Calculated properties

r2SCAN+rVV10 predicts that CsPa3O2N4 (space group C2/m) has a formation energy of -2.35 eV/atom.
DFT-r2SCAN gives the (10-14) surface of Ac2MgGeO6 (space group R-3) a surface energy of 1.35 J/m2.
DFT-r2SCAN predicts that Be6W5O20(O2)2 (space group P-4) has a volume of 20.8 Å³/atom.
DFT-r2SCAN gives Mo19Si5B16 (space group P-4m2) a calculated band gap of 0.00 eV.
DFT-HSE06 predicts that NaLi3TiTeSe3 (space group Pnma) has a calculated band gap of 2.86 eV.
DFT-HSE06 gives Mg3ZnO4 (space group P63/mmc) a calculated least direct gap of 4.62 eV.
r2SCAN+rVV10 predicts that K3NbTeS3 (space group Pnma) has a magnetic moment of 0.00 μB/atom.
DFT-HSE06 gives Ca4Nb2O9 (space group P21/c) a calculated band gap of 4.95 eV.
DFT-r2SCAN predicts that the (112) surface of TaGa3 (space group I4/mmm) has a work function of 4.41 eV.
DFT-r2SCAN gives Pt3Ga3Ge4 (space group Im-3m) a bulk modulus of 130 GPa.
DFT-r2SCAN gives the (10-3) surface of CaGe (space group P21/c) a surface energy of 0.72 J/m2.
DFT-r2SCAN predicts that YOBr (space group C2/m) has a volume of 22.3 Å³/atom.
DFT-r2SCAN predicts that HfTi2CN2 (space group Immm) has a magnetic moment of 0.00 μB/atom.
the study of a defect in HSE06 (on r2SCAN+rVV10's structures) gives an oxygen monovacancy in Ca3CdO4 (space group P4/nmm) (remark: with the atoms held) a defect's donor level by HSE06, below the conduction-band bottom of 0.32 eV and a distance of the anion vacancy's deepest level from a band edge, by HSE06 of 0.50 eV.
DFT-r2SCAN predicts that the (100) surface of Na2S2O7 (space group P-1) has a surface energy of 0.22 J/m2.
DFT-r2SCAN predicts that helium in an interstitial position in SrOsSi2 (space group Cmcm) has a change of the cell's net moment with one He atom added of 0.00 μB.
G₀W₀@r2SCAN (with r2SCAN's spin-orbit coupling added) predicts that LiAgAu2Ti2O6 (space group C2/m) has a calculated least direct gap by G0W0 with spin-orbit coupling of 2.15 eV and a calculated excess of the least direct gap over the band gap by G0W0 with spin-orbit coupling of 0.08 eV.
DFT-r2SCAN predicts that SrNiO2 (space group P212121) has a bulk modulus of 71 GPa.
r2SCAN+rVV10 predicts that Tl2Te (space group P63/mmc) has a formation energy of -0.30 eV/atom. Experimentally, Tl2Te (C2/c) has a formation enthalpy of -92 kJ/mol (298 K).
DFT-HSE06 predicts that Sr2Ca2Ru2O9 (space group P321) has a calculated band gap of 2.76 eV.
DFT-r2SCAN gives MnPtB (space group Cmcm) a largest atomic moment of 3.40 μB, a magnetisation of 0.00 T, a size of the spin polarisation at Fermi level of 0.00 % and a lead of parallel spins over the best other order of -32 meV per magnetic atom.
r2SCAN+rVV10 predicts that Ag (space group R-3m) has a calculated band gap of 0.00 eV. As measured, Ag (Fm-3m) has a band gap of 0 eV (a metal, no gap).
DFT-HSE06 gives Sr3PbSe4 (space group Pm-3m) a calculated band gap of 1.79 eV.
DFT-HSE06 gives NaTlCu12Al16Th2O48 (space group Cmmm) a calculated band gap of 2.58 eV.